DFT results

## Cr$_{2}$Co$_{2}$C (chromium cobalt carbide) (#166)
MACE-MPA-0 (machine-learned potential) results
K$_{0}$: 214 GPa

## BaCaBiBr (barium calcium bismuth bromide) (#166)
SevenNet-0 (machine-learned potential) results
K$_{0}$: 27 GPa

## CaRbClBr$_{2}$ (#63)
PBEsol results
K$_{0}$: 22 GPa

## TiMnAu6 (C2/m)
PBEsol results
K$_{0}$: 167 GPa

## HgZn3Se2Te2 (Pmm2)
Stillinger-Weber (force field) results
K$_{0}$: 60 GPa

## Cs$_{2}$NaGaBr$_{6}$ (cesium sodium gallium bromide) (#225)
PET-MAD-S 1.6+D3(BJ) (machine-learned potential) results
K$_{0}$: 21 GPa

## CuNi intermetallic (#51)
PBEsol results
K$_{0}$: 199 GPa

## B$_{4}$SbAs$_{3}$ (#215)
PBEsol results
K$_{0}$: 129 GPa